Computed values

B2Te5(100) (space group I4/m), film thickness 16.0 Å
functional: PBE+D3(BJ)
remark: doubtful: it includes the strain energy of another functional's geometry
surface energy: 0.43 J/m²

Fe2CoPd(001) (space group Cmcm), film thickness 8.1 Å
functional: optB88-vdW
remark: doubtful: it includes the strain energy of another functional's geometry
surface energy: 2.17 J/m²

iron diboride (FeB2) (space group Pnma), (100) slab, film thickness 9.6 Å
functional: MACE-MPA-0 (machine-learned potential)
surface energy: 1.85 J/m²

ilmenite sodium antimonate(11-20) (space group R-3), film thickness 8.0 Å
functional: LDA
remark: doubtful: it includes the strain energy of another functional's geometry
surface energy: 1.32 J/m²

ordered Ge0.5Si0.5O2(110) (space group C222_1), film thickness 5.0 Å
functional: PBEsol
surface energy: 0.61 J/m²

NiFe(11-20) (space group R-3m), film thickness 5.0 Å
functional: PBE
surface energy: 2.22 J/m²

ordered Ga0.5Al0.5Sb(010) (space group Cm), film thickness 11.0 Å
functional: r2SCAN
remark: doubtful: it includes the strain energy of another functional's geometry
surface energy: 0.38 J/m²

ScAlO3 (space group R3m), (11-20) surface, 8.0 Å film
functional: PBEsol
surface energy: 1.36 J/m²

InGaS2 (space group Pmn21), (100) surface, 3.8 Å film
functional: WC
remark: doubtful: it includes the strain energy of another functional's geometry
surface energy: 0.33 J/m²

ordered Ga0.5Al0.5P(11-20) (space group P3m1), film thickness 5.8 Å
functional: optB88-vdW
remark: doubtful: it includes the strain energy of another functional's geometry
surface energy: 1.00 J/m²

nickel monoaluminide (NiAl) (space group R-3m), (10-10) slab, film thickness 4.7 Å
functional: EAM (force field)
surface energy: 1.79 J/m²

Hf3CN2(10-10) (space group P-3m1), film thickness 5.6 Å
functional: PET-OMAD-S (machine-learned potential)
surface energy: 3.00 J/m²

silicon-II(001), film thickness 6.6 Å
functional: PET-OMat-S (machine-learned potential)
surface energy: 0.80 J/m²
experiment: Si (Fd-3m): surface energy 1.24 J/m² (single crystal, solid-vapour)

2H-silver cobalt oxide(11-20) (space group P6_3/mmc), film thickness 4.3 Å
functional: MACE-MPA-0 (machine-learned potential)
surface energy: 0.86 J/m²

NbW(010) (space group Cmmm), film thickness 4.6 Å
functional: BLYP
remark: doubtful: it includes the strain energy of another functional's geometry
surface energy: 2.15 J/m²

beta-Si3N4 (space group P63/m), (0001) surface, 7.3 Å film
functional: MACE-MPA-0 (machine-learned potential)
surface energy: 2.74 J/m²
experiment: Si3N4 (phase not stated): mean surface energy 1.8 J/m² (clean powder)